Computed values

With r²SCAN, we obtain for Ni substituting for Ru at the coincidence interface of RuAl(110) with O-terminated α-quartz SiO2(0001) (substituting on the most open Ru site, one solute atom per 1.26 nm², matched at 10:6 surface cells, rotated by 0°, SiO2 strained by 1.1% and -1%) (remark: not checked against measurements; an idealized interface, with no sites tried inside the SiO2; the partner has distorted; the host has moments that may be an artifact; the interface was relaxed in a higher electronic state) an impurity segregation energy with respect to a substitutional lattice site in bulk RuAl (negative if bound) of -0.54 eV.
Calculations on Co on the Ru site at the coincidence interface between RuAl(110) and Ti-terminated TiN(111) (A = 1.64 nm² per solute, coincidence lattice of 13:21 surface meshes, azimuthal rotation 11.3°, TiN strained by 1.7% and -1.2%) with RPBE (remark: not checked against measurements; an idealized interface, with no sites tried inside the TiN) yield an E_seg at the most stable segregation site, relative to a substitutional site in bulk RuAl (negative if bound) of -0.07 eV.